[WC] Hf4NiPtSi6 (Fmm2) (remark: doubtful: it includes the strain energy of another functional's geometry): Hf2NiSi3–Hf2PtSi3 mixing energy (Fmmm endmembers as reference) = 1.567 meV/atom